Simulation summary

CaSnTeO6 [Pna21]
functional: r2SCAN+rVV10
energy of formation: -2.02 eV per atom

Ti2Si3S [Cmcm]
functional: r2SCAN
energy of formation: -0.79 eV per atom

Ca15Pd(O2)16 [I4/mmm]
functional: r2SCAN
energy of formation: -1.91 eV per atom

YThCu6Be4 [P6/mmm]
functional: r2SCAN
energy of formation: -0.15 eV per atom

LaInSbN [R3m]
functional: r2SCAN
energy of formation: -0.89 eV per atom

Li3Mg5Ti14Si2O32 [P1]
functional: r2SCAN+U
energy of formation: -3.05 eV per atom

YBi2O4Cl [P4/mmm]
functional: r2SCAN+U
energy of formation: -2.31 eV per atom

LaSbS3 [Pnma]
functional: r2SCAN
energy of formation: -1.39 eV per atom

Sr3Nb2O8 [R-3m]
functional: r2SCAN
energy of formation: -3.14 eV per atom

Zr2Mn3Al9 [Cmcm]
functional: r2SCAN
energy of formation: -0.35 eV per atom

Ta5W17SiSb [I4mm]
functional: r2SCAN
energy of formation: -0.04 eV per atom

Mg2SnI6 [P-31m]
functional: r2SCAN+rVV10
energy of formation: -0.98 eV per atom

LiMoO2 [R-3m]
functional: r2SCAN+U
energy of formation: -2.06 eV per atom

Sc2Zr5GeS14 [P-1]
functional: r2SCAN
energy of formation: -1.72 eV per atom

Li8Sr [I4/mmm]
functional: r2SCAN
energy of formation: 0.04 eV per atom

ThZr5C5N [P21/m]
functional: r2SCAN
energy of formation: -1.05 eV per atom